harmonic transition-state theory on optB88-vdW//rev-vdW-DF2 run on reaction Ru(CH2CHCHCH2)(PhEt)* → Ru(cyclo[C(CHCH3)CHCHCHCHCH])(CH2CHCHCH2)* + H* on Ru(10-11), PhEt: ethylbenzene (remark: the same calculation in rev-vdW-DF2 missed its lab check on barriers; an adsorbate's ring lies on the surface, and has nearly left its metal) finished: log10 of the forward rate coefficient in s⁻¹ at 200 °C = 6.8, log10 of the forward rate coefficient in s⁻¹ at 300 °C = 7.8, log10 of the forward rate coefficient in s⁻¹ at 400 °C = 8.5